First-principles data

Al2AsSb in R3m; r²SCAN; volume 26 Å^3/atom